Computed values

trigonal AuLu2KO4 (P-3m1, trigonal)
functional: r²SCAN+rVV10, quasi-harmonic to first order
mean linear thermal expansion coefficient at room temperature from r2SCAN: 8.0 10⁻⁶/K
average linear thermal expansion coefficient from 300 to 1000 K calculated with r2SCAN: 9.1 10⁻⁶/K
r2SCAN-calculated mean Grüneisen constant at room temperature: 1.15